Computed values

formula; space group; system; theory; remark; mean atomic volume [A^3/atom]
monoclinic ordered ZnS0.25Se0.75; Pc, monoclinic; -; PET-MAD-S 1.6 (machine-learned potential); -; 22.0
Ti2Cd3; Fdd2; -; PET-OMat-S (machine-learned potential); -; 19.9
tetragonal Au3AsS4; I-42m, tetragonal; -; PET-OMAD-S (machine-learned potential); -; 21.6
tetragonal Cd2GeSe4; I-42m, tetragonal; -; PBEsol; -; 27.5
W3Pd2; I4/mmm; +3% biaxial strain in the (110) plane; r2SCAN; -; 15.4
cubic intermetallic TaAg; Pm-3m, cubic; -; OFR2; -; 17.3
trigonal ordered Ti0.5Zr0.5SSe; P-3m1, trigonal; -; SCAN+rVV10; -; 22.3
tetragonal Ba2Fe2O5 (barium iron oxide); P4/mmm, tetragonal; spin-parallel state; r2SCAN; doubtful; 14.3
triclinic Pt4Ge (platinum germanide); P-1, triclinic; -; PBEsol; -; 15.1
rhombohedral GdYP2 (gadolinium yttrium phosphide); R-3m, rhombohedral; -; PBEsol; -; 22.3
orthorhombic ordered AlP0.625As0.375; Amm2, orthorhombic; ordered Amm2 structure with 38% unlike-atom pairs; PBEsol; -; 21.4
monoclinic PtPdV6Si4 (platinum palladium vanadium silicide); Pm, monoclinic; uniaxial strain ε = -2% along [010]; PBEsol; -; 13.1
chalcopyrite GaCuTe2; I-42d, tetragonal; uniaxial strain ε = +0.5% along [110]; HSE06; -; 27.7
tetragonal intermetallic Ti5Nb4Ir; P4/mmm, tetragonal; -; r2SCAN-L; -; 16.9
tetragonal Fe5Ge7 (iron germanide); I4mm, tetragonal; -; MACE-MPA-0 (machine-learned potential); -; 14.5
HfCo4Ge6; I-42m; -0.5% uniaxial strain along [110]; r2SCAN; -; 14.6